Relaxed structures from a DFT study of interstitial Cr in Zn2SnO4 (P4122)

They can include metastable forms and reference structures, such as a clean host or a free molecule. Learned potentials proposed many of the starting structures, and made any amorphous part.

A periodic cell (CrO64Sn16Zn32, charge +4, net moment 2 μB), relaxed in HSE06 with forces of up to 0.29 eV/Å left:
113
Lattice="6.133 6.133 -8.6148 6.133 -6.133 -8.6148 -6.133 6.133 -8.6148" pbc="T T T"
O 6.035 4.596 -23.655
Zn 4.749 6.168 -23.694
O 4.498 3.222 -21.619
O 4.521 6.11 -21.609
O 7.677 3.208 -21.477
Zn 6.104 4.8 -21.542
O 2.879 4.595 -19.474
O 6.164 4.583 -19.453
Sn 7.524 3.099 -19.423
O 6.257 1.549 -19.34
O 2.965 1.58 -19.282
O 9.28 1.836 -19.26
O 2.91 7.694 -19.258
Zn 4.584 4.564 -18.305
O 7.747 2.948 -17.355
O 1.586 0.088 -17.285
O 7.726 0.086 -17.326
O 1.622 2.942 -17.327
O 1.37 6.091 -17.273
O 1.577 9.056 -17.31
O 4.582 0.066 -17.18
O 10.701 0.165 -17.186
Zn 0.05 1.377 -17.195
Sn 3.105 1.425 -17.214
Zn 6.136 1.387 -17.235
Sn 9.169 1.46 -17.228
O 4.468 6.164 -17.156
Sn 3.024 7.561 -17.204
O 4.557 2.931 -17.117
Zn 1.971 4.511 -16.181
O -0.029 4.591 -15.491
O 3.219 1.591 -15.16
O 9.337 1.669 -15.207
O 3.151 7.687 -15.16
Zn 4.737 -0.018 -15.104
O 6.098 1.519 -15.14
O -0.077 1.635 -15.146
Zn 4.81 6.084 -15.084
O -0.127 7.724 -15.119
Sn -1.475 9.256 -15.056
O 9.304 -1.549 -14.986
Sn 4.768 3.02 -15.041
Sn -1.453 3.083 -15.038
O 6.132 4.52 -15.012
O 3.326 4.535 -14.923
Zn -1.473 6.282 -14.864
Zn 1.563 1.585 -14.005
Zn 7.685 1.573 -13.997
Zn 1.52 7.672 -13.973
Zn 6.151 -1.368 -13.113
O 4.558 -2.904 -12.957
Sn 3.001 -1.405 -12.996
O 4.573 -0.117 -12.97
O 4.565 3.165 -12.989
O -1.508 3.27 -13.014
O 4.591 5.986 -12.996
Sn 9.188 -1.407 -12.93
O 7.661 -0.07 -12.867
O 1.536 -0.032 -12.9
Sn -3.065 4.71 -12.871
Sn 3.083 4.651 -12.882
Zn 6.169 4.706 -12.923
O 1.57 6.024 -12.856
O -1.528 6.053 -12.897
O 7.641 -2.864 -12.803
O 1.55 3.232 -12.824
O 7.764 3.2 -12.825
Zn -0.011 4.747 -12.726
Zn 4.675 7.559 -11.985
Zn 4.585 1.512 -11.836
Zn -1.539 1.56 -11.818
Zn -1.525 7.726 -11.818
O 2.845 -1.54 -10.948
Sn 7.662 -3.094 -10.775
Zn 1.385 0.009 -10.768
Zn 7.557 0.075 -10.844
Sn 1.444 3.043 -10.752
Sn 7.583 3.085 -10.773
O -3.193 4.536 -10.834
O 2.917 4.564 -10.836
O 6.212 4.573 -10.8
O 6.186 -4.472 -10.7
O 0.069 1.559 -10.696
O 6.217 1.579 -10.69
O 0.067 4.525 -10.733
Zn 1.352 6.079 -10.742
O 2.944 1.583 -10.644
Zn 4.4 -2.584 -10.514
O 6.152 -1.63 -10.4
Zn 4.572 4.624 -9.695
Zn -1.571 4.542 -9.628
O 1.555 2.935 -8.696
Cr 5.774 -1.221 -8.637
O 1.586 0.082 -8.644
O 4.657 0.085 -8.597
Zn -0.044 1.369 -8.618
Sn 3.009 1.49 -8.597
Zn 6.119 1.661 -8.597
O 4.656 -2.889 -8.524
O -1.616 2.877 -8.506
O 4.505 2.949 -8.507
Zn 1.536 4.587 -7.572
Zn 1.604 -1.553 -7.543
Zn -4.594 4.601 -7.534
O 3.189 1.59 -6.55
O -0.099 1.555 -6.492
Sn -1.48 3.032 -6.457
O -0.106 4.525 -6.481
O -2.938 4.53 -6.397
O 3.297 -1.495 -6.328
Zn 1.515 1.56 -5.366
O 1.587 -0.048 -4.219
Zn 1.383 -0.003 -2.129

A periodic cell (CrO64Sn16Zn32, charge +3, net moment 3 μB), relaxed in HSE06 with forces of up to 0.12 eV/Å left:
113
Lattice="6.133 6.133 -8.6148 6.133 -6.133 -8.6148 -6.133 6.133 -8.6148" pbc="T T T"
O 6.032 4.595 -23.661
Zn 4.747 6.161 -23.699
O 4.503 3.227 -21.622
O 4.517 6.11 -21.61
O 7.674 3.212 -21.476
Zn 6.091 4.793 -21.548
O 2.88 4.603 -19.494
O 6.15 4.576 -19.453
Sn 7.51 3.096 -19.421
O 2.942 1.627 -19.262
O 6.237 1.553 -19.342
O 9.275 1.858 -19.265
O 2.91 7.689 -19.259
Zn 4.558 4.583 -18.311
O 7.733 2.943 -17.353
O 1.573 0.119 -17.278
O 7.723 0.083 -17.327
O 1.502 3.066 -17.325
O 1.427 6.065 -17.26
O 1.571 9.041 -17.304
O 4.553 0.091 -17.183
O 10.693 0.147 -17.192
Zn 0.017 1.388 -17.205
Zn 6.13 1.386 -17.238
Sn 3.075 1.467 -17.209
Sn 9.174 1.461 -17.237
O 4.498 6.175 -17.154
Sn 3.028 7.545 -17.208
Zn -0.014 7.698 -17.203
O 4.527 2.954 -17.111
Zn 1.527 10.729 -16.16
Zn 1.898 4.541 -16.005
O -0.056 4.605 -15.32
O 3.191 1.631 -15.167
O 9.341 1.656 -15.213
O 3.172 7.685 -15.162
Zn 4.742 -0.016 -15.115
O 6.089 1.532 -15.147
O -0.086 1.626 -15.137
Zn 4.817 6.099 -15.072
O -0.083 7.751 -15.096
Sn -1.464 9.234 -15.066
O 9.317 -1.554 -14.996
Sn 4.764 3.032 -15.031
Sn -1.45 3.091 -15.022
O 6.126 4.524 -15.005
Zn -1.407 6.231 -14.956
O 3.346 4.558 -14.886
Zn 1.543 1.592 -13.995
Zn 7.691 1.582 -14.006
Zn 1.537 7.678 -13.972
Zn 6.131 -1.361 -13.067
O 4.539 -2.899 -12.98
Sn 2.988 -1.397 -13.011
O 4.549 -0.097 -13.003
O 4.578 3.165 -12.975
O -1.517 3.252 -12.99
O 4.609 6.002 -12.97
Sn 9.18 -1.408 -12.946
O 7.661 -0.062 -12.891
O 1.519 -0.032 -12.908
Sn -3.052 4.715 -12.885
Zn 6.181 4.715 -12.916
O -1.526 6.062 -12.929
O 7.654 -2.878 -12.841
O 1.569 3.235 -12.811
O 7.757 3.203 -12.817
Zn 0.005 4.75 -12.781
Sn 3.108 4.66 -12.845
O 1.597 6.038 -12.834
Zn 4.671 7.59 -11.974
Zn 4.587 1.504 -11.828
Zn -1.544 1.559 -11.813
Zn -1.542 7.721 -11.839
O 2.818 -1.53 -10.96
Zn 7.541 0.065 -10.857
Sn 7.624 -3.059 -10.806
Zn 1.366 0.008 -10.771
Sn 7.581 3.075 -10.761
O -3.2 4.548 -10.836
O 2.923 4.56 -10.812
O 6.218 4.572 -10.789
O 6.197 -4.489 -10.712
O 0.068 1.56 -10.695
O 2.944 1.568 -10.66
O 6.222 1.572 -10.698
Sn 1.45 3.037 -10.731
O 0.067 4.521 -10.747
Zn 1.331 6.078 -10.741
O 6.128 -1.601 -10.61
Zn 4.38 -2.516 -10.495
Zn 4.583 4.598 -9.672
Zn -1.572 4.556 -9.638
Cr 5.912 -1.359 -8.663
O 1.587 0.061 -8.655
O 1.593 2.895 -8.686
Zn -0.01 1.37 -8.603
Sn 3.083 1.401 -8.614
O 4.679 -2.98 -8.537
O 4.683 0.074 -8.5
O -1.615 2.887 -8.516
O 4.53 2.936 -8.516
Zn 1.549 4.56 -7.576
Zn 1.601 -1.556 -7.536
O 3.205 1.582 -6.552
O -0.091 1.562 -6.489
Sn -1.47 3.042 -6.469
O -0.099 4.535 -6.476
O -2.944 4.536 -6.412
O 3.248 -1.547 -6.329
Zn 1.549 1.557 -5.394
O 1.597 -0.043 -4.219
Zn 1.382 0.006 -2.132

A periodic cell (CrO64Sn16Zn32, charge +6), relaxed in HSE06 with forces of up to 0.18 eV/Å left:
113
Lattice="6.133 6.133 -8.6148 6.133 -6.133 -8.6148 -6.133 6.133 -8.6148" pbc="T T T"
Zn 4.778 6.148 -23.692
O 6.066 4.583 -23.639
O 4.495 3.218 -21.618
O 4.544 6.091 -21.609
O 7.696 3.195 -21.47
Zn 6.116 4.753 -21.509
O 2.793 4.66 -19.471
Sn 1.568 3.003 -19.414
Sn 7.516 3.062 -19.411
O 6.163 4.559 -19.424
O 6.237 1.532 -19.346
O 2.981 1.553 -19.334
O 9.213 1.759 -19.276
O 2.961 7.757 -19.287
Zn 4.565 4.57 -18.279
O 1.629 2.821 -17.393
Sn 3.116 1.369 -17.267
O 7.728 2.915 -17.337
O 1.345 6.175 -17.257
Sn 3.166 7.708 -17.251
O 1.658 9.122 -17.343
O 10.691 0.055 -17.151
Zn 6.136 1.414 -17.241
Sn 9.153 1.366 -17.219
Cr 0.011 5.276 -17.238
O 4.491 6.224 -17.206
O 4.591 0.058 -17.145
O 4.546 2.915 -17.142
O 0.028 4.498 -15.761
Zn 1.832 3.537 -15.634
O 9.29 1.554 -15.154
O 3.051 1.766 -15.206
O -0.14 7.716 -15.206
O 3.161 7.75 -15.216
Zn 4.769 -0.029 -15.093
O 6.032 1.534 -15.135
O -0.031 1.706 -15.125
Sn 4.755 3.066 -15.07
O 6.11 4.562 -15.055
Zn 4.752 6.117 -15.122
O 3.229 -1.551 -14.989
O 9.306 -1.564 -14.99
O 3.266 4.561 -14.961
Sn -1.471 9.281 -15.05
Zn -1.568 6.355 -14.849
Zn 7.64 1.589 -14.038
Zn 1.533 7.683 -14.01
Zn 1.521 1.48 -13.88
Zn 6.151 -1.366 -13.119
O -1.501 3.282 -13.057
O 4.587 -2.886 -12.983
Sn 3.045 -1.435 -12.952
Sn 9.19 -1.406 -12.955
O 4.588 -0.097 -12.95
O 4.576 3.197 -13.01
Zn 6.155 4.756 -12.971
O 4.585 6.045 -13.033
O 7.659 -0.066 -12.934
O 1.551 3.247 -12.889
O 7.776 3.22 -12.864
Sn -3.052 4.728 -12.914
Sn 3.094 4.701 -12.913
O 1.549 6.036 -12.915
O -1.521 6.067 -12.938
O 7.638 -2.851 -12.807
O 1.554 -0.092 -12.829
Zn -0.013 4.768 -12.749
Zn 4.614 7.62 -11.982
Zn -1.474 1.566 -11.87
Zn 4.604 1.552 -11.857
Zn -1.503 7.721 -11.831
Zn 7.706 0.225 -11.025
O 2.873 -1.576 -10.904
O -3.168 4.57 -10.878
O 2.908 4.58 -10.878
Sn 1.445 3.067 -10.801
Sn 7.609 3.149 -10.816
O 0.074 4.541 -10.786
O 6.205 4.585 -10.842
Zn 1.366 6.104 -10.773
O 6.167 -4.424 -10.739
Zn 1.385 -0.018 -10.743
O 0.102 1.565 -10.723
O 6.279 1.583 -10.661
O 2.976 1.618 -10.65
Zn 4.307 -2.582 -10.217
O 6.118 -1.63 -10.106
Zn 4.557 4.654 -9.755
Zn -1.533 4.599 -9.675
O 1.649 0.091 -8.662
O 1.526 2.973 -8.732
O -4.556 6.189 -8.715
O 1.546 6.189 -8.72
Zn 6.136 -4.812 -8.627
O 4.812 0.046 -8.602
Zn 0.001 1.385 -8.627
Sn 2.967 1.581 -8.615
Zn 6.134 1.964 -8.626
O 4.517 -3.32 -8.473
O -1.526 2.971 -8.522
O 4.478 2.99 -8.524
Zn 1.571 -1.561 -7.588
Zn 1.536 4.598 -7.575
Zn -4.552 4.654 -7.499
O 3.176 1.624 -6.581
O -0.096 1.565 -6.532
Sn -1.441 3.066 -6.455
O -0.071 4.542 -6.468
Sn 4.569 -3.132 -6.447
O 3.347 -1.474 -6.4
Zn 1.477 1.567 -5.381
O 1.595 -0.041 -4.259
Zn 1.36 0.018 -2.176

A periodic cell (CrO64Sn16Zn32, charge +6), relaxed in HSE06 with forces of up to 0.24 eV/Å left:
113
Lattice="6.133 6.133 -8.6148 6.133 -6.133 -8.6148 -6.133 6.133 -8.6148" pbc="T T T"
Zn 4.771 6.141 -23.691
O 4.507 3.201 -21.642
O 4.548 6.091 -21.62
Zn 6.115 4.767 -21.54
O 7.691 3.255 -21.422
Zn 4.564 7.674 -20.465
O 2.847 4.523 -19.534
Sn 7.538 3.063 -19.375
O 6.166 4.543 -19.435
O 6.232 1.525 -19.349
O 9.069 1.599 -19.276
O 2.875 7.613 -19.3
O 2.932 1.606 -19.245
Zn 4.546 4.527 -18.316
O 1.599 0.078 -17.294
O 7.817 2.953 -17.328
Sn 3.039 7.509 -17.275
O 1.572 8.964 -17.333
O 4.607 -0.025 -17.192
O 10.657 0.095 -17.203
Sn 3.166 1.316 -17.226
Sn 9.11 1.345 -17.249
Zn 6.115 1.36 -17.232
O 1.598 3.2 -17.184
O 4.483 6.141 -17.19
O 4.523 2.875 -17.148
Cr 0.475 4.324 -17.112
O 1.384 5.963 -17.071
Zn 1.537 10.67 -16.162
Zn 7.688 4.541 -16.116
O 0.014 4.61 -15.378
O 9.364 1.647 -15.259
O 6.061 1.526 -15.16
O -0.065 1.612 -15.211
O 3.205 1.551 -15.197
O 3.094 7.628 -15.209
Zn 4.761 -0.043 -15.101
Sn 4.705 3.019 -15.067
Sn -1.445 3.063 -15.053
Zn 1.753 5.631 -15.137
Zn 4.8 6.041 -15.075
O -0.112 7.695 -15.145
Sn -1.462 9.23 -15.087
O 9.329 -1.558 -15.021
O 6.1 4.497 -15.01
Zn -1.53 6.217 -15.042
O -0.078 10.697 -15.044
O 3.325 4.553 -14.889
Zn 1.56 1.583 -14.031
Zn 7.665 1.581 -14.041
Zn 1.454 7.88 -13.952
Zn 6.155 -1.401 -13.177
O 1.578 5.99 -13.156
O 4.542 -2.953 -13.029
Sn 3.049 -1.427 -12.967
Sn 9.21 -1.416 -12.984
O 4.602 -0.144 -12.955
O 7.668 -0.101 -12.951
O 4.589 3.144 -12.991
O -1.499 3.235 -13.033
O -1.542 6.044 -12.99
O 7.624 -2.9 -12.937
O 1.56 -0.048 -12.907
Sn -3.056 4.687 -12.905
Zn 6.168 4.727 -12.93
O 4.608 6.055 -12.927
O 1.577 3.225 -12.837
O 7.765 3.179 -12.841
Sn 3.163 4.641 -12.836
Zn -0.02 4.753 -12.771
Zn 4.575 1.512 -11.855
Zn -1.516 7.691 -11.873
Zn 4.573 7.677 -11.834
Sn 7.623 -3.142 -10.969
Zn 7.512 0.038 -10.962
O 2.826 -1.53 -10.904
Zn 1.338 -0.003 -10.853
O -3.194 4.5 -10.856
Sn 1.434 3.04 -10.792
Sn 7.567 3.042 -10.79
O 0.082 4.539 -10.795
O 6.218 4.541 -10.808
O 2.888 4.587 -10.831
O 0.039 1.547 -10.677
O 6.209 1.521 -10.706
O 2.905 1.561 -10.681
Zn 1.365 6.087 -10.701
O 6.238 -4.514 -10.645
O 6.307 -1.561 -10.315
Zn 4.295 -1.376 -9.779
Zn -1.55 4.504 -9.697
Zn 4.58 4.572 -9.715
O 1.493 0.09 -8.654
Zn 6.053 1.491 -8.651
O 1.542 2.91 -8.733
O 1.513 6.159 -8.651
Zn 6.119 -4.928 -8.624
O 4.508 0.118 -8.566
Zn -0.071 1.411 -8.642
Sn 3.039 1.513 -8.629
O 5.006 -2.806 -8.518
O -1.584 2.816 -8.549
O 4.532 2.96 -8.535
Zn 1.532 4.523 -7.553
O -0.099 1.501 -6.601
O 3.164 1.61 -6.579
Sn -1.517 2.997 -6.47
O -0.136 4.47 -6.518
O 3.265 -1.566 -6.371
O -2.958 4.488 -6.398
Zn 1.537 1.501 -5.44
O 1.599 -0.06 -4.24
Zn 1.389 -0.046 -2.16

A periodic cell (CrO64Sn16Zn32, charge +6), relaxed in DD-RSH-CAM with forces of up to 0.19 eV/Å left:
113
Lattice="6.133 6.133 -8.6148 6.133 -6.133 -8.6148 -6.133 6.133 -8.6148" pbc="T T T"
Zn 4.757 6.146 -23.69
O 6.046 4.581 -23.64
O 4.486 3.214 -21.63
O 4.535 6.071 -21.603
O 7.702 3.195 -21.459
Zn 6.117 4.743 -21.508
O 2.79 4.647 -19.482
Sn 1.581 2.997 -19.408
Sn 7.525 3.067 -19.411
O 6.178 4.555 -19.422
O 6.256 1.54 -19.348
O 2.983 1.554 -19.326
O 9.223 1.777 -19.261
O 2.962 7.762 -19.274
Zn 4.575 4.578 -18.274
O 1.635 2.815 -17.403
O 1.661 9.119 -17.352
Sn 3.115 1.376 -17.268
O 7.733 2.912 -17.35
O 1.32 6.194 -17.268
Sn 3.176 7.735 -17.252
O 10.685 0.066 -17.153
Zn 6.136 1.427 -17.24
Sn 9.158 1.376 -17.213
O 4.484 6.246 -17.206
O 4.585 0.075 -17.145
O 4.539 2.914 -17.13
O 0.029 4.498 -15.809
Zn 1.839 3.533 -15.65
O 9.286 1.552 -15.156
O 3.045 1.781 -15.22
O -0.156 7.733 -15.194
O 3.163 7.76 -15.23
Zn 4.763 -0.031 -15.096
O 6.014 1.54 -15.133
O -0.044 1.714 -15.124
Sn 4.748 3.067 -15.069
O 6.095 4.556 -15.059
Zn 4.737 6.115 -15.119
Sn -1.479 9.28 -15.052
O 3.229 -1.562 -14.977
O 9.305 -1.574 -14.979
O 3.269 4.547 -14.952
Zn -1.586 6.367 -14.842
Zn 7.632 1.579 -14.036
Zn 1.53 7.679 -14.006
Zn 1.517 1.475 -13.879
Zn 6.151 -1.374 -13.134
O -1.503 3.283 -13.079
O 4.577 -2.888 -12.99
Sn 9.19 -1.423 -12.954
O 4.58 -0.113 -12.957
O 4.57 3.196 -13.021
Zn 6.155 4.744 -12.973
O 4.578 6.027 -13.029
Sn 3.044 -1.444 -12.949
O 7.668 -0.086 -12.931
O 1.56 3.245 -12.878
O 7.784 3.216 -12.851
Sn -3.053 4.711 -12.912
Sn 3.095 4.689 -12.918
O -1.53 6.047 -12.939
O 1.558 6.019 -12.909
O 7.641 -2.85 -12.789
O 1.561 -0.107 -12.835
Zn -0.014 4.759 -12.733
Zn 4.621 7.611 -11.987
Zn 4.609 1.546 -11.86
Zn -1.464 1.558 -11.87
Zn -1.496 7.712 -11.831
Zn 7.725 0.235 -11.029
O 2.872 -1.588 -10.915
O -3.167 4.561 -10.887
O 2.909 4.57 -10.89
Sn 1.453 3.068 -10.805
Sn 7.618 3.15 -10.815
O 0.09 4.537 -10.781
O 6.225 4.583 -10.842
Zn 1.374 6.101 -10.77
O 6.18 -4.414 -10.74
Zn 1.402 -0.019 -10.746
O 0.121 1.571 -10.726
O 6.295 1.602 -10.673
O 2.974 1.628 -10.637
Zn 4.302 -2.6 -10.213
O 6.114 -1.63 -10.059
Zn 4.564 4.657 -9.756
Zn -1.526 4.606 -9.673
O 1.654 0.113 -8.661
O 1.528 2.982 -8.746
O -4.55 6.202 -8.712
O 1.553 6.207 -8.721
Zn 6.134 -4.805 -8.625
Cr 6.139 -0.832 -8.625
O 4.822 0.056 -8.594
Zn 0.002 1.402 -8.627
Sn 2.96 1.605 -8.614
Zn 6.136 1.969 -8.624
O 4.508 -3.32 -8.465
O -1.525 2.981 -8.506
O 4.476 2.984 -8.515
Zn 1.563 -1.555 -7.593
Zn 1.53 4.606 -7.577
Zn -4.559 4.659 -7.497
O 3.175 1.628 -6.593
Sn 4.555 -3.141 -6.461
O -0.116 1.571 -6.528
O -0.087 4.538 -6.473
O 3.35 -1.487 -6.385
Sn -1.449 3.068 -6.448
Zn 1.468 1.559 -5.382
O 1.603 -0.061 -4.264
Zn 1.38 0.015 -2.176

A periodic cell (CrO64Sn16Zn32, charge +5, net moment 1 μB), relaxed in DD-RSH-CAM with forces of up to 0.33 eV/Å left:
113
Lattice="6.133 6.133 -8.6148 6.133 -6.133 -8.6148 -6.133 6.133 -8.6148" pbc="T T T"
O 6.02 4.586 -23.662
Zn 4.761 6.179 -23.683
O 4.495 3.216 -21.63
O 4.516 6.083 -21.617
O 7.687 3.194 -21.46
Zn 6.107 4.772 -21.529
O 2.878 4.583 -19.478
Sn 1.535 3.044 -19.368
Sn 7.545 3.09 -19.411
O 6.192 4.565 -19.438
O 2.952 1.578 -19.273
O 6.277 1.555 -19.336
O 9.305 1.832 -19.226
O 2.901 7.674 -19.235
Zn 4.591 4.556 -18.304
O 7.782 2.93 -17.355
O 1.602 0.073 -17.293
O 1.648 2.9 -17.327
O 1.229 5.949 -17.28
O 1.61 9.04 -17.318
O 4.576 0.067 -17.175
O 10.695 0.17 -17.188
Zn 0.073 1.348 -17.205
Sn 3.11 1.415 -17.213
Zn 6.114 1.398 -17.241
Sn 9.116 1.377 -17.242
O 4.452 6.173 -17.158
Sn 3.09 7.617 -17.213
Zn 0.012 7.863 -17.202
O 4.56 2.916 -17.109
Zn 1.928 4.426 -16.131
O -0.068 4.665 -15.517
O 9.365 1.7 -15.267
O 3.224 1.582 -15.171
O -0.089 1.667 -15.175
O -0.153 7.729 -15.155
O 3.148 7.692 -15.188
Zn 4.727 -0.02 -15.096
O 6.089 1.52 -15.143
Sn -1.448 3.114 -15.07
Zn 4.787 6.066 -15.08
Sn -1.487 9.265 -15.053
O 9.295 -1.565 -14.973
Sn 4.759 3.008 -15.038
O 6.109 4.504 -15.015
O 3.319 4.511 -14.92
Zn -1.494 6.309 -14.802
Zn 1.565 1.56 -14.008
Zn 7.679 1.565 -14.006
Zn 1.518 7.663 -13.98
Zn 6.152 -1.369 -13.102
O -1.502 3.261 -13.053
Sn 3.005 -1.419 -12.984
O 4.565 -0.132 -12.96
O 4.562 3.155 -12.994
O 4.583 5.958 -12.996
O 4.549 -2.923 -12.941
Sn 9.182 -1.426 -12.924
O 1.54 -0.061 -12.9
O 7.674 -0.08 -12.864
Sn 3.081 4.632 -12.888
Sn -3.058 4.684 -12.881
Zn 6.166 4.685 -12.929
O -1.539 6.036 -12.876
O 1.568 5.999 -12.869
O 7.64 -2.87 -12.777
O 1.558 3.214 -12.823
O 7.776 3.185 -12.823
Zn -0.016 4.725 -12.734
Zn 4.681 7.523 -11.98
Zn -1.518 1.535 -11.831
Zn 4.587 1.506 -11.827
Zn -1.527 7.72 -11.798
O 2.855 -1.57 -10.953
O -3.186 4.501 -10.854
O 2.904 4.549 -10.851
Zn 1.406 -0.004 -10.764
Zn 7.566 0.065 -10.846
Sn 1.437 3.035 -10.768
Sn 7.593 3.073 -10.784
O 0.068 4.504 -10.757
O 6.235 4.556 -10.797
Zn 1.321 6.062 -10.766
O 6.189 -4.453 -10.692
O 0.083 1.551 -10.693
O 6.23 1.581 -10.653
O 2.936 1.592 -10.61
Zn 4.422 -2.626 -10.547
O 6.151 -1.606 -10.382
Zn 4.574 4.621 -9.724
Zn -1.56 4.555 -9.637
Cr 5.756 -1.145 -8.658
O 4.662 -0.016 -8.688
O 1.521 2.958 -8.707
O 1.548 6.186 -8.721
O 4.824 -2.72 -8.56
O 1.608 0.099 -8.633
Zn -0.044 1.37 -8.615
Sn 2.949 1.561 -8.582
O -1.587 2.893 -8.487
O 4.496 2.924 -8.502
Zn 1.589 -1.556 -7.538
Zn -4.582 4.606 -7.515
Zn 1.501 4.581 -7.543
O 3.194 1.588 -6.566
O -0.121 1.547 -6.482
O -0.127 4.517 -6.451
Sn -1.478 3.026 -6.431
O -2.933 4.507 -6.372
O 3.306 -1.491 -6.335
Zn 1.496 1.543 -5.348
O 1.597 -0.083 -4.221
Zn 1.412 -0.014 -2.138

A periodic cell (CrO64Sn16Zn32, charge +4, net moment 2 μB), relaxed in DD-RSH-CAM with forces of up to 0.15 eV/Å left:
113
Lattice="6.133 6.133 -8.6148 6.133 -6.133 -8.6148 -6.133 6.133 -8.6148" pbc="T T T"
O 6.016 4.595 -23.656
Zn 4.74 6.172 -23.691
O 4.487 3.227 -21.627
O 4.514 6.092 -21.607
O 7.686 3.208 -21.465
Zn 6.104 4.789 -21.542
O 2.873 4.587 -19.481
O 6.182 4.574 -19.45
Sn 7.531 3.097 -19.422
O 2.958 1.593 -19.273
O 6.273 1.556 -19.343
O 9.285 1.847 -19.25
O 2.907 7.698 -19.243
Zn 4.592 4.572 -18.306
O 7.753 2.945 -17.364
O 1.594 0.1 -17.287
O 7.728 0.097 -17.328
O 1.634 2.943 -17.333
O 1.357 6.092 -17.27
O 1.583 9.049 -17.316
O 4.575 0.081 -17.182
O 10.695 0.185 -17.186
Zn 0.055 1.383 -17.196
Sn 3.105 1.43 -17.214
Zn 6.135 1.396 -17.237
Sn 9.162 1.458 -17.235
O 4.459 6.177 -17.154
Sn 3.027 7.567 -17.203
Zn -0.013 7.799 -17.207
O 4.55 2.931 -17.109
Zn 1.972 4.513 -16.175
O -0.036 4.591 -15.512
O 3.22 1.598 -15.173
O -0.097 1.65 -15.152
O 9.344 1.684 -15.228
O 3.151 7.695 -15.171
Zn 4.726 -0.015 -15.108
O 6.084 1.529 -15.14
Zn 4.795 6.08 -15.079
O -0.141 7.743 -15.109
Sn -1.482 9.261 -15.055
O 9.3 -1.557 -14.972
Sn 4.757 3.02 -15.042
Sn -1.459 3.097 -15.05
O 6.113 4.511 -15.013
O 3.326 4.524 -14.912
Zn -1.486 6.293 -14.867
Zn 1.556 1.576 -14.007
Zn 7.68 1.571 -13.998
Zn 1.515 7.668 -13.972
Zn 6.153 -1.372 -13.122
O 4.549 -2.906 -12.964
Sn 3.002 -1.41 -12.994
O 4.566 -0.129 -12.978
O 4.559 3.164 -12.999
O -1.506 3.27 -13.032
O 4.586 5.968 -12.992
Sn 9.182 -1.412 -12.926
O 1.541 -0.05 -12.904
O 7.665 -0.081 -12.863
Sn 3.082 4.644 -12.883
Sn -3.053 4.705 -12.883
Zn 6.169 4.695 -12.924
O -1.53 6.042 -12.905
O 1.575 6.007 -12.853
O 7.645 -2.862 -12.789
O 1.563 3.223 -12.809
O 7.776 3.203 -12.815
Zn -0.012 4.735 -12.718
Zn 4.677 7.549 -11.986
Zn -1.529 1.549 -11.817
Zn 4.591 1.506 -11.835
Zn -1.523 7.719 -11.817
O 2.844 -1.557 -10.962
O -3.191 4.521 -10.853
Sn 7.662 -3.088 -10.77
Zn 1.399 0.005 -10.768
Zn 7.566 0.078 -10.838
Sn 7.589 3.08 -10.769
O 2.919 4.551 -10.846
O 6.233 4.569 -10.798
O 6.195 -4.457 -10.702
O 0.087 1.563 -10.695
O 6.232 1.589 -10.693
Sn 1.453 3.041 -10.748
O 0.082 4.515 -10.733
Zn 1.355 6.073 -10.741
O 2.942 1.588 -10.631
Zn 4.403 -2.594 -10.517
O 6.156 -1.631 -10.374
Zn 4.58 4.628 -9.697
Zn -1.566 4.547 -9.63
O 1.568 2.932 -8.703
Cr 5.763 -1.199 -8.634
O 1.593 0.099 -8.644
O 4.664 0.103 -8.579
Zn -0.042 1.381 -8.615
Sn 3.014 1.492 -8.596
O 4.656 -2.87 -8.527
O -1.623 2.875 -8.498
O 4.502 2.946 -8.497
Zn 1.529 4.587 -7.572
Zn 1.593 -1.544 -7.545
Zn -4.599 4.605 -7.53
O 3.191 1.602 -6.56
O -0.119 1.559 -6.485
Sn -1.487 3.029 -6.458
O -0.123 4.519 -6.481
O -2.937 4.517 -6.384
O 3.297 -1.503 -6.325
Zn 1.51 1.551 -5.368
O 1.596 -0.068 -4.221
Zn 1.399 -0.001 -2.133
